Computed values

r2SCAN+rVV10 run on Pd2Au2MoTe5 (space group No. 2) finished: formation energy = -0.22 eV per atom
DFT-r2SCAN run on Sr2Ca3O5 (space group P-3m1) finished: formation energy = -3.10 eV per atom
DFT-r2SCAN run on MoFeC (space group No. 33) finished: formation energy = 0.13 eV per atom
DFT-r2SCAN run on Pt2O3 (diplatinum trioxide) (space group No. 66) finished: formation energy = -0.47 eV per atom
r2SCAN+rVV10 run on SbI2Cl (space group No. 62) finished: formation energy = -0.57 eV per atom
DFT-r2SCAN run on Zn3HfO5 (space group No. 29) finished: formation energy = -2.32 eV per atom
r2SCAN+rVV10 run on NaLiS (space group P4/nmm) finished: formation energy = -1.41 eV per atom
DFT-r2SCAN run on Ta3Ru5 (space group No. 12), non-spin-polarized finished: formation energy = -0.32 eV per atom
r2SCAN+rVV10 run on trigonal iridium ditelluride finished: formation energy = -0.30 eV per atom
r2SCAN+rVV10 run on Zr2CO6 (space group No. 2) finished: formation energy = -2.95 eV per atom
DFT-r2SCAN run on Al3C (space group No. 164) finished: formation energy = 0.08 eV per atom
DFT-r2SCAN run on CaNb6Ga (space group No. 200) finished: formation energy = 0.30 eV per atom